Computed values

At the r²SCAN level, an Ca atom inserted into amorphous SiOCN containing 11% H (in the +2 charge state, mean over the most stable site of each cell) (remark: this method missed its lab check; the glass is a bond-switching model) shows a nearest-neighbor distance of Ca of 2.44 Å.